Calculated properties

AK13 predicts that monoclinic Cs2Sr2STe2 (space group No. 12) (remark: doubtful) has a direction-averaged hole mass mh (harmonic mean) of 3.438 m0. DFT-r2SCAN gives monoclinic Y2Si2O7 (space group No. 11) (+1% biaxial strain in the (010) plane) (remark: doubtful) a direction-averaged hole mass mh (harmonic mean) of 4.804 m0. DFT-PBEsol gives GaY2N3 (space group Amm2) (remark: doubtful: the gap is so narrow that the bands may be inverted) a direction-averaged hole mass mh (harmonic mean) of 0.213 m0. DFT-PBEsol predicts that AuAlTiSe4 (space group I-4) (on the lattice of AgAlTiSe4) has a direction-averaged hole mass mh (harmonic mean) of 1.038 m0 and a median energy of optical excitations of 2.667 eV. rVV10 predicts that C23H12F3NO6S4 (space group P-1) (remark: doubtful) has a direction-averaged hole mass mh (harmonic mean) of 5.540 m0. DFT-r2SCAN gives rhombohedral TlLaIn2Cl6 (space group No. 146) (remark: doubtful: it relaxed to a cell whose proportions differ from the given one's by over 8%) a direction-averaged hole mass mh (harmonic mean) of 3.342 m0, a G_VRH of 2.36 GPa, an E_VRH of 6.50 GPa, an elastic constant C11 of 25.02 GPa and an elastic constant C12 of 20.36 GPa. DFT-PBEsol gives rhombohedral KAgC2N2 (space group No. 166) (-3% uniaxial strain along [1-100], other dimensions held) a direction-averaged hole mass mh (harmonic mean) of 2.502 m0, an E(ε) − E(0) of 0.985 meV/atom and an axial stress under uniaxial loading (tensile positive) of -0.343 GPa. TASK predicts that NaPbCoH6 (space group F-43m) (remark: doubtful) has a direction-averaged hole mass mh (harmonic mean) of 3.850 m0. SG4 predicts that SrSn3Ti4O12 (space group Amm2) (-1.5% uniaxial strain along [010], other dimensions held) (remark: doubtful) has a direction-averaged hole mass mh (harmonic mean) of 0.797 m0. WC gives tetragonal Na2TiWN4 (space group No. 82) (remark: doubtful) a direction-averaged hole mass mh (harmonic mean) of 1.467 m0. DFT-r2SCAN predicts that rhombohedral Al8PAs5Sb2 (space group No. 160) (-1% biaxial strain in the (11-20) plane) has a direction-averaged hole mass mh (harmonic mean) of 0.294 m0, an E(ε) − E(0) of 2.323 meV/atom and an average of the two in-plane principal stresses (tension taken as positive) of -1.546 GPa. DFT-r2SCAN predicts that orthorhombic LaTiNO2 (space group No. 51) has a direction-averaged hole mass mh (harmonic mean) of 0.498 m0. EV93 gives BaAg2ZrTeS2Se (space group P1) (remark: doubtful) a direction-averaged hole mass mh (harmonic mean) of 0.750 m0. DFT-r2SCAN gives monoclinic Rb2KNaCu2Sb2 (space group No. 6) (on the lattice of Rb2KNaCu2As2) (remark: doubtful) a direction-averaged hole mass mh (harmonic mean) of 1.583 m0. DFT (LDA) predicts that monoclinic YAlN2 (space group No. 12) has a direction-averaged hole mass mh (harmonic mean) of 0.381 m0. DFT-r2SCAN predicts that rhombohedral Li2ScAlO4 (space group No. 166) has a direction-averaged hole mass mh (harmonic mean) of 1.100 m0.